Computed values

When TaNb2CN2 (P3m1) is calculated with r2SCAN+rVV10, the mean density of states in a window of roughly ±0.2 eV centred on EF is 0.382 states/eV per atom.

We ran r2SCAN on LuCu₂Li (Fm3̄m) and found that its mean density of states in a window of roughly ±0.2 eV centred on EF is 0.642 states/eV per atom and its ⟨vF⟩ is 5.762 10⁵ m/s.

We ran PBEsol on Sn₂SbTaO₆ (P4/mmm) (at 8 GPa) and found that its mean density of states in a window of roughly ±0.2 eV centred on EF is 0.221 states/eV per atom.

When FeCoSi₄ (R3̄m) (at 5 GPa) is calculated with RPBE, the mean density of states in a window of roughly ±0.2 eV centred on EF is 0.568 states/eV per atom.

When CoFe (Imma) (+1.6% biaxial strain in the (001) plane) is calculated with PBEsol, the mean density of states in a window of roughly ±0.2 eV centred on EF is 0.726 states/eV per atom, the ⟨vF⟩ is 3.688 10⁵ m/s, the spin polarisation of the electronic states near the Fermi level is -59.52 %, the largest on-site spin moment is 2.620 Bohr magnetons, the total energy per atom referenced to zero strain is 7.133 meV atom⁻¹ and the average of the two in-plane principal stresses (tension taken as positive) is 6.448 GPa. In the lab, unstrained CoFe (ordered CsCl type, Pm-3m) shows an ordered moment of 3.05 μB (for Fe, approximate).

When Li₄Tl₂CSe (R3̄m) is calculated with PBE, the mean density of states in a window of roughly ±0.2 eV centred on EF is 0.273 states/eV per atom.

We ran PBEsol on Fe₂Co₃Pt₃ (P4̄m2) (+3% shear strain between [001] and [100]) and found that its mean density of states in a window of roughly ±0.2 eV centred on EF is 0.843 states/eV per atom, its spin polarisation of the electronic states near the Fermi level is -43.28 %, its largest on-site spin moment is 2.953 Bohr magnetons, its total energy per atom referenced to zero strain is 5.029 meV atom⁻¹ and its shearing stress (τ) is 4.218 GPa.

When MoHfTe₄ (P6̄m2) (on the lattice of MoReTe4) is calculated with r2SCAN+rVV10, the mean density of states in a window of roughly ±0.2 eV centred on EF is 0.279 states/eV per atom.

When WS₃ (tungsten trisulphide) (Imma) is calculated with PBE, the mean density of states in a window of roughly ±0.2 eV centred on EF is 0.546 states/eV per atom.

We ran PBEsol on Hf3CN2 (P-3m1) (+2% uniaxial strain along [0001]) and found that its mean density of states in a window of roughly ±0.2 eV centred on EF is 0.264 states/eV per atom.

When MoGa (P213) (on the lattice of MoSi) is calculated with WC, the mean density of states in a window of roughly ±0.2 eV centred on EF is 0.652 states/eV per atom.

When Nb₃Ru₃SnGeSi₂ (Pm) is calculated with r2SCAN, the mean density of states in a window of roughly ±0.2 eV centred on EF is 0.493 states/eV per atom.

When Fe₅Co₂Pt₂Ni (P4/mmm) is calculated with PBEsol, the mean density of states in a window of roughly ±0.2 eV centred on EF is 0.809 states/eV per atom, the spin polarisation of the electronic states near the Fermi level is -54.57 % and the largest on-site spin moment is 2.746 Bohr magnetons.

When BiTaO₂Se₂ (P3m1) is calculated with LDA, the mean density of states in a window of roughly ±0.2 eV centred on EF is 0.747 states/eV per atom.

We ran LDA on 1T-chromium diselenide (+1.5% biaxial strain in the (0001) plane) and found that its mean density of states in a window of roughly ±0.2 eV centred on EF is 0.628 states/eV per atom, its ⟨vF⟩ is 3.435 10⁵ m/s, its spin polarisation of the electronic states near the Fermi level is 73.04 %, its largest on-site spin moment is 2.335 Bohr magnetons, its total energy per atom referenced to zero strain is 3.449 meV atom⁻¹ and its average of the two in-plane principal stresses (tension taken as positive) is 2.031 GPa.

When TaNbAsBi (Imm2) (at 7.5 GPa) is calculated with PBEsol, the mean density of states in a window of roughly ±0.2 eV centred on EF is 0.244 states/eV per atom and the ⟨vF⟩ is 4.311 10⁵ m/s.